Calculated properties

| Crystal | Symmetry | Functional | Remark | Result |
|---|---|---|---|---|
| Zr6MnBi2 | P-62m | DFT-r2SCAN | - | maximum local magnetic moment 3.02 Bohr magnetons; magnetisation μ0M 0.00 T; magnitude of the spin polarization at the Fermi level 0.00 %; energy change from FM to the most stable non-FM ordering -15 meV per magnetic atom |
| Sr16Ni15IrO48 | P-1 | r2SCAN+U | the magnetic order is undecided | maximum local magnetic moment 0.56 Bohr magnetons; magnetisation μ0M 0.01 T; energy change from FM to the most stable non-FM ordering 0.0 meV per magnetic atom |